First-principles data

Task: estimate the r²SCAN result for an O atom (bonded to 2 In and 1 Ga; to 3 In and 1 Ga without the defect; 3.66 Å from the defect) at interstitial H (charge +1; as a hydroxyl; nearest metals Zn at 2.4 Å, In at 2.7 Å, In at 2.9 Å, In at 2.9 Å and In at 2.9 Å) in a-InGaZnO (In:Ga:Zn = 5:1:3) (remark: not checked against measurements; a learned potential made the glass; includes a lasting rearrangement of the glass; without the cell's charged background, about 0.2 eV higher per unit of positive charge; with the core hole its sign may differ).
Answer: ΔEB(O 1s, initial state) with respect to the pristine-film O average -0.86 eV and initial-state ΔBE(O 1s) vs. the same atom without the defect -0.63 eV

Q: What does LC-ωPBE-D3(BJ)/SMD//B3LYP-D4 give for OH⁻ attack on SiH₂(SiH₃)-H (a cluster representing silicon) with Si–H cleavage in water (3 additional explicit water molecules, 1 M etchant, associative pathway, not the lowest path found) (remark: this method missed its lab check)?
A: The ΔG‡ at 25 °C (maximum rise in G from the reactants or any prior minimum) is 83.4 kJ mol⁻¹.

Task: estimate the r²SCAN + a Boltzmann size-effect model result for Ag5 Sr1 in P6/mmm (single-crystalline, specularity parameter p = 0, average over crystal orientations) (remark: not checked against measurements; its bulk resistivity comes from a calculation that missed its lab check).
Answer: electrical resistivity at T = 295 K for a square cross-section interconnect line with 5 nm width 34.4 μΩ cm, electrical resistivity at T = 295 K for a square cross-section interconnect line with 10 nm width 21.3 μΩ cm, electrical resistivity at T = 295 K for a square cross-section interconnect line with 20 nm width 14.6 μΩ cm and electrical resistivity at T = 295 K for a square cross-section interconnect line with 50 nm width 10.6 μΩ cm

Task: estimate the HSE06 at r²SCAN's lattice result for beryllium replacing aluminum in zinc blende AlAs in F-43m (charge -1, Td symmetry, local vibrational mode: the only one, 3-fold degenerate).
Answer: vibrational wavenumber in the harmonic approximation using a cell with 64 sites and a single k point 471 1/cm

Q: What does PBEsol on HSE06 geometries give for an N vacancy (charge +1; 3.0 Å into the amorphous Si4O5N2 from the interface; nearest its centre are O at 0.1 Å, Si at 1.8 Å and Si at 1.8 Å) in a stack of Si(001)–Si₄O₅N₂ interface (remark: atoms' shifts narrowly missed their lab check; one small model of the interface; atoms move off their sites)?
A: The defect-induced initial-state O 1s core-level shift for one atom 3.2 Å from the defect center is 0.57 eV, the defect-induced initial-state Si 2p core-level shift for one atom 3.2 Å from the defect center is 0.79 eV and the defect-induced initial-state Si 2p core-level shift for one atom 3.3 Å from the defect center is 0.65 eV.

Task: estimate the HSE06 result for antimony replacing aluminum in ordered Ga₀.₁₂₅Al₀.₈₇₅N in Cm (chemically ordered alloy, 4b site, 4 N neighbors, mean bond length 1.89 Å).
Answer: nearest-neighbor Sb-N distance (charge state +2) 1.96 Å, off-center displacement of Sb (charge state +2) 0.01 Å, nearest-neighbor Sb-N distance (charge state +1) 2.03 Å, off-center displacement of Sb (charge state +1) 0.14 Å, nearest-neighbor Sb-N distance (charge state 0) 2.06 Å and off-center displacement of Sb (charge state 0) 0.08 Å

Q: What does PBEsol ΔSCF on r²SCAN+rVV10 geometries give for a C atom (in a molecule with no bond to the surface; bonded to 3 H and C; one of 6 alike) of intact adsorbed 2,2,6,6-tetramethyl-3,5-heptanedione (enol) on α-cristobalite SiO2(101) with 4.9 single silanols per nm² (coverage 0.61 per nm²) (remark: its lab check passed, but had no case like this)?
A: The C 1s XPS binding energy referred to the vacuum level of the surface before adsorption and calibrated to a single measured peak is 290.24 eV.

Q: What does r²SCAN-D4//ωB97X-D3(BJ) give for the gas-phase dissociative ionization e⁻ + TiCl4(PH3) → TiCl4 + PH3⁺ + 2 e⁻ (remark: not checked against measurements)?
A: The thermodynamic threshold energy at 0 K is 9.83 eV.

Task: estimate the r²SCAN result for an O atom (bonded to 3 In and 1 Ga; 3.51 Å from the defect) at interstitial H (charge +1; as a hydroxyl; nearest metals In at 2.6 Å, Zn at 2.6 Å, In at 2.7 Å, In at 2.8 Å and Ga at 3.2 Å) in a-InGaZnO (In:Ga:Zn = 4:1:1) (remark: not checked against measurements; a learned potential made the glass; without the cell's charged background, about 0.2 eV higher per unit of positive charge; with the core hole its sign may differ).
Answer: ΔEB(O 1s, initial state) with respect to the pristine-film O average 0.23 eV and initial-state ΔBE(O 1s) vs. the same atom without the defect 0.18 eV

Task: estimate the PBE0-D3(BJ)//ωB97X-D3(BJ) result for the gas-phase dissociative electron attachment e⁻ + ZnCl(Me-amd) → Zn(Me-amd)⁻ (rearranged) + Cl (Me-amd: N,N'-dimethylacetamidinato) (remark: not checked against measurements).
Answer: thermodynamic threshold energy at 0 K 3.34 eV

Task: estimate the LAK + Landauer transport result for Cu substituting for Al at the Σ3 (111)[1-10] symmetric tilt grain boundary in CsCl-type RuAl (solute coverage 1.62 atoms/nm²) (remark: the same calculation in r2SCAN missed its lab check on pure metals' clean boundaries; may not be converged).
Answer: solute-induced increase in specific grain boundary resistance -0.11 fΩ m², ASR (area-specific resistance) 1.42 fΩ m², average electron reflection coefficient 66.2 % and Landauer conductance per unit cross-sectional area 0.4676 ×10¹⁵ S/m²

Task: estimate the ωB97M(2) with measured sublimation enthalpies and rev-vdW-DF2's formation energy of the solid result for the reaction 3 Ir(EtCp)(cod)(g) + 5/3 Si3H8(g) → Ir3Si5(s) + 3 cyclo[C(CHCH3)CHCHCHCH](g) + 3 CHCCCH(g) + 6 C2H2(g) + 103/6 H2(g) (cod: 1,5-cyclooctadiene) (remark: the same calculation in ωB97M-V missed its lab check).
Answer: enthalpy of reaction at 298 K 26.66 eV

Task: estimate the r²SCAN-D4//ωB97X-D3(BJ) result for gaseous OH (name: hydroxyl radical) (remark: this method's mean absolute error is over its lab check's limit).
Answer: electron affinity (adiabatic) 1.61 eV

Q: What does r²SCAN+rVV10 give for the reaction Si2H6(g) → SiH3* + SiH3* (dissociative adsorption; the two halves go to neighbouring atoms of two dimers in one row) at whichever two nearby dimer atoms give the lowest path (bare Ge and bare Ge) on clean Si(001)-2×1 covered by a two-atomic-layer Ge overlayer (A = 2.36 nm² per surface cell)?
A: The TS bond distance Si-Ge, shorter of the two bonds formed in the reaction is 2.51 Å, the TS bond distance Si-Ge, longer of the two bonds formed in the reaction is 2.69 Å, the R(Si-Si) in the transition-state geometry, bond broken is 2.47 Å and the lower bound on the imaginary vibrational wavenumber of the transition state is 125 1/cm.

Q: What does r²SCAN+rVV10 give for Hf₀.₅Zr₀.₅O₂ in the polar orthorhombic Pca2_1 structure with La replacing 3.12% and Y replacing 3.12% of the cations, charge-balanced by vacancies on 1.56% of the O sites (stress-free, single Hf₁₅Zr₁₅LaYO₆₃ special quasirandom structure, collective polarization reversal through the Pbcm intermediate with oxygen crossing the cation planes)?
A: The mean distance moved by the anions relative to the cations is 0.697 Å and the effective anion charge averaged over the switching path is -2.03 e.

Task: estimate the optB88-vdW//rev-vdW-DF2 result for Rh(111) slab with a NH₃ adsorbate layer (in-plane cell area 1.01 nm²) (remark: at best metastable in rev-vdW-DF2).
Answer: average binding energy per adsorbate at 7.9 per nm², with negative meaning bound -0.53 eV

Task: estimate the rev-vdW-DF2 result for an ordered monolayer of the phosphonic acid C12H11O3P (R-PO(OH)2 → RPO3H* + H*, R = biphenyl-4-yl, H* on a surface anion) on adsorbate-free monoclinic WO₃(001) surface (surface density 1.84 molecules per nm², 1 in each cell) (remark: protons moved, so the layer isn't quite the equation's product).
Answer: mean molecule–substrate bond count 1 per molecule and O–W adsorption bond length (O of the molecule, W of the surface) 2.13 Å

Task: estimate the r²SCAN result for an O atom (bonded to 1 In, 1 Ga and 2 Zn; 2.85 Å from the defect) at an O vacancy holding one H (charge +1; as H on metal; the missing O was bonded to 1 In, 1 Ga and 1 Zn; nearest metals Ga at 1.6 Å, Zn at 2.0 Å, In at 2.4 Å, Zn at 3.5 Å and Zn at 3.7 Å) in a-InGaZnO (In:Ga:Zn = 2:1:2) (remark: not checked against measurements; a learned potential made the glass; without the cell's charged background, about 0.2 eV higher per unit of positive charge; with the core hole its sign may differ).
Answer: ΔEB(O 1s, initial state) with respect to the pristine-film O average 0.49 eV and initial-state ΔBE(O 1s) vs. the same atom without the defect 0.14 eV

Q: What does vdW-DF2 give for MoCl₅ on unpassivated, bare Co(0001) (adsorbed as the whole molecule, 1.19 per square nanometre) (remark: the same calculation in r2SCAN+rVV10 missed its lab check; at best metastable, as a reacted form is lower in r2SCAN+rVV10)?
A: The adsorption energy (negative if bound) is -2.62 eV.

Task: estimate the LDA on r²SCAN+rVV10 geometries result for the 180° domain wall on (21-30) in wurtzite GaN (an IDB* with a kink every 2½ cells, whose step moves those kinks) (remark: not checked against measurements).
Answer: DW energy 397 mJ/m² and domain-wall migration barrier per unit area 213.6 mJ/m²

Task: estimate the HSE06 at r²SCAN's lattice result for N on O's site next to Ti on Hf's site in monoclinic HfO2 in P21/c (charge +2, at a 3-fold site of O, C1 symmetry, local vibrational mode: the only one, mainly a stretch of O-N) (remark: its lab check passed, but had no case like this).
Answer: wave number within the harmonic approximation 1064 1/cm

Q: What does HSE06 give for a tungsten–vacancy defect pair (W_{In}–V_{Ga}) in Ga1 In1 O4 Zn1 in P2/m (Ga and Zn ordered in rows, charge +1, spin 1/2, on the In site with 6 O at a mean 2.19 Å, about C1 symmetry, nucleus: In with 6 O at 2.14 to 2.21 Å, 4.85 Å from the atom with the most spin) (remark: not fully relaxed; the isotropic part lacks core polarization)?
A: The A(¹¹⁵In) principal value (smallest in magnitude) is -1.16 MHz, the intermediate-magnitude principal value of the ¹¹⁵In hyperfine tensor is -1.51 MHz and the largest-magnitude principal value of the ¹¹⁵In hyperfine tensor is -1.58 MHz.

Q: What does r²SCAN give for the hydrogen interstitial in Al1 C1 Ta2 in P6₃/mmc (lowest-energy site, H coordinated by 3 Al and 2 Ta)?
A: The nearest H–Al separation is 2.01 Å, the nearest H–Ta separation is 2.17 Å and the distance between the H atom and the closest Al site of the perfect lattice is 1.78 Å.

Task: estimate the ωB97M-V//ωB97X-D3(BJ) result for gaseous GeH(vinyl) (name: hydrido(vinyl)germanium).
Answer: ground-state multiplicity 1